Calculated properties

FeRhPdGa (space group No. 216); r²SCAN; average volume per atom 13.8 Å^3/atom
Ru₇Al (space group No. 225); revTPSS (remark: doubtful: it includes the strain energy of another functional's geometry); heat of formation 0.03 eV atom⁻¹
Co₅PtCu (space group No. 107); GGA-PBEsol; DOS within ~0.2 eV of E_F 1.023 states/eV per atom; DOS spin polarization near E_F -65.82 %; largest single-site spin moment (m_max) 1.722 Bohr magnetons
V₃Ta₅ (space group No. 123); r²SCAN; average volume per atom 16.4 Å^3/atom
UCuGa (space group No. 189); r²SCAN; DOS within ~0.2 eV of E_F 0.903 states/eV per atom; DOS spin polarization near E_F 59.11 %; largest single-site spin moment (m_max) 2.333 Bohr magnetons
Rh₈AgAu (space group No. 10); r²SCAN; average volume per atom 14.4 Å^3/atom
Ca₂ZrSnO₆ (space group No. 25), keeping the Pb₂ZrSnO₆ lattice; HISS; CBM effective mass 0.43 m_0
Ca₂NiO₃Br (space group No. 129); HISS; total magnetic moment per atom 0.14 μ_B/atom
SrNiGa₆ (space group No. 123); HSE; DOS within ~0.2 eV of E_F 0.216 states/eV per atom
SrRh₂SiGe (space group No. 107); r²SCAN; average volume per atom 18.5 Å^3/atom
Cr₂Ga (space group No. 140); vdW-DF3-opt2; DOS within ~0.2 eV of E_F 1.056 states/eV per atom
Na₂HgMnCl₆ (space group No. 146), FM spin arrangement; r²SCAN; total magnetic moment per atom 0.50 μ_B/atom